According to rev-vdW-DF2 on r2SCAN+rVV10 geometries, one Kr atom in glassy LaAlO₃ (at one cell's bottleneck, in a ring of 5 Al and 5 O atoms, centred 1.62 Å from the nearest atom of the undisturbed glass, closest contact Kr to O 2.56 Å) (remark: not checked against measurements; a learned potential made the glass; bonds of the glass change; a lower path may be missing) has a permeation barrier (highest point on the lowest-barrier path through the glass, relative to the free gas) of 4.27 eV.
At the transition-state theory on r2SCAN+rVV10 level, the etch step (*O)3SiF + HF(g) → (*O)2SiF2 + *OH (HF breaking the Si-O back bond) on amorphous SiO₂ with an OH coverage of 4.1 nm⁻² (one Si at the site coordinated before the step to F at 1.59 Å and O at 1.60, 1.63 and 1.63 Å, 1.45 nm² simulation cell) (remark: this method missed its lab check on barriers; one patch of a glass that a learned potential made; one site of one small amorphous model; the reference surface relaxed to a lower form; the surface is metastable, as it has a lower form) shows a log10 of the rate coefficient in s⁻¹ for crossing the activation barrier from the adsorbed state, 25 °C of -7.9, a log10 of the rate coefficient in s⁻¹ for crossing the activation barrier from the adsorbed state, 250 °C of 0.9 and a log10 of the rate coefficient in s⁻¹ for crossing the activation barrier from the adsorbed state, 600 °C of 5.5.
At the GGA-PBEsol level, the band of the antisymmetric Si-N stretch of NH2 bonded to two Si (one mode per cell) at the reacting site after the step N-MoCl4* + NH3 → N-MoCl3(NH2)* + HCl (earlier: MoCl5 binds at N-H and loses Cl as HCl; one surface proton had also moved) on (0001)-oriented β-Si₃N₄ with 6.0 NH₂ and 6.0 NH surface species per nm² (1.5 nm² per periodic cell) (remark: not checked against measurements; the product may have lower forms; less sure, as it couples to atoms that were held) shows an IIR per cell (E ⊥ surface) of 0.3 km/mol.
According to r2SCAN with a full core hole, an O atom (of a hydroxyl; neighbours Ga at 1.88 Å (which has 5 O), Zn at 1.96 Å (4 O); H at 1.002 Å; 1.0 Å from the defect) at interstitial H (charge +1; as a hydroxyl; nearest metals Zn at 2.3 Å, Ga at 2.3 Å, Zn at 2.8 Å, Ga at 2.9 Å and Ga at 3.0 Å) in non-crystalline In–Ga–Zn oxide with [In]:[Ga]:[Zn] = 1:3:2 (1 eV smearing, energy calibration from the experimental ZnO peak position) (remark: not checked against measurements; a learned potential made the glass; includes a lasting rearrangement of the glass) has an absorption cross-section at the only O K-edge peak of 1.77 Mb.